Calculated properties

gas-phase dissociation AlMeI2⁺ → AlI2⁺ + CH3
functional: ωB97M-V//ωB97X-D3(BJ)
remark: not checked against measurements
E_diss at 0 K: 1.52 eV